According to PET-OMat-S (machine-learned potential), a neutral S vacancy (site 2 of 4) in W3VS4Se4 (P3m1) (36-atom cell, from the pure elements) (remark: doubtful: it includes the strain energy of another functional's geometry) has an energy of formation of 1.8 eV.
According to BEEF-vdW, a neutral native oxygen interstitial in rhombohedral FeLa₂MgO₆ (#148) (40-atom supercell, referenced to the pure elements) (remark: doubtful: it includes the strain energy of another functional's geometry) has an energy of formation of 2.5 eV.
At the PET-OMAD-S (machine-learned potential) level, a neutral palladium-site vacancy (site 5 of 5) in tetragonal GaPd₁₄V (#123) (32-atom supercell, referenced to the pure elements) shows an energy of formation of 1.5 eV.
At the DFT-PBEsol level, neutral argon at an interstitial site in trigonal Br₆KNaTe (#149) (27-atom supercell, referenced to the pure elements) shows an energy of formation of 0.3 eV.
At the DFT-HSE06 level, a neutral Mo-on-Ag antisite (site 2 of 2) in Mo12PtAg2Al (P2/m) (32-atom cell, from the pure elements) (remark: doubtful: it includes the strain energy of another functional's geometry) shows an energy of formation of -1.6 eV.
According to DFT-PBEsol, a neutral Hf-on-Fe antisite in Hf3FeCo2 (P-3m1) (36-atom cell, from the pure elements) has an energy of formation of 2.5 eV.
At the DFT-r2SCAN level, a neutral tungsten-site vacancy in orthorhombic Ca₂N₄SrW (#31) (32-atom supercell, referenced to the pure elements) shows an energy of formation of 8.6 eV.
At the DFT-r2SCAN level, a neutral phosphorus-site vacancy (next to 2 Ga and 2 In) in tetragonal GaIn₄P₃Sb₂ (#119) (30-atom supercell, referenced to the pure elements) shows an energy of formation of 2.9 eV.